First-principles data

H-terminated Ge(100)-(2×1) (one H per dimer atom), etch step (*Ge)GeF3 + HF(g) + NH3(g) → *GeH + GeF4(g) + NH3(g) (HF breaking the last Ge-Ge back bond, with NH3 as the proton's relay; once the site has reacted with 2 HF), 1.28 nm² cell | r²SCAN+rVV10 (remark: may include the relief of strain in an etched pit) | change in the cell's outward dipole (after the step, with any gaseous product gone, from the surface before the step) 0.38 e Å